crystal & space group & system & theory & result \\
\hline
GaAu₂Y₃ & #123 & neutral Ga_Au, periodic cell with 24 atoms & OFR2 & density of states within about 0.4 eV of the Fermi level 0.625 states/eV per atom \\
Rh2AsBi & P21/c & - & r2SCAN+SOC & formation energy -0.34 eV/atom \\